Computed values

Within r2SCAN+rVV10, a surface Hf atom (bonded to 6 O, and to O of the adsorbate; 1.6 Å below the adsorbate-free surface's top heavy atom) beside reacted HCOOH (split into CHO2 (on Hf) and H (on N)) on aminated m-HfO₂(001) with 3.8 bridging NH₂/nm² and 3.8 bridging OH/nm² (coverage = 0.95/nm2) (remark: the surface is metastable, as it has a lower form; other products may be lower) is found to have a shortest bond length Hf-O of 2.00 Å, a longest bond length Hf-O of 2.22 Å and a bond length Hf-O (to the adsorbate) of 2.37 Å.